Simulation summary

HfWNi₄ (C2/m), (100) face, film thickness 7.8 Å by DFT (PBE) (remark: doubtful: it includes the strain energy of another functional's geometry) => specific surface energy 2.61 J m⁻²
Ti₃Co₂NiSi₃ (Amm2), (110) face, film thickness 3.5 Å by DFT (PBEsol) => specific surface energy 2.60 J m⁻²
rock-salt ScN (Fm-3m), (001) surface, 13.6 Å film by DFT (PBEsol) (remark: doubtful: it includes the strain energy of another functional's geometry) => specific surface energy 1.38 J m⁻²
α-quartz GeO₂ (P3₁21), (0001) face, film thickness 11.5 Å by PBE+D3(BJ) (remark: doubtful: it includes the strain energy of another functional's geometry) => specific surface energy 0.57 J m⁻²